crystal	symmetry	theory	ρλ product along the least favorable axis [×10⁻¹⁶ Ω m²]
Ta3Ni7	P-1	r2SCAN meta-GGA	32.5
Sc2NiIr3	R-3m	r2SCAN meta-GGA	12.3
Ag5AuGa2	Immm	r2SCAN meta-GGA	11.9
Zr2Ti3Si4	P21/c	r2SCAN meta-GGA	25.4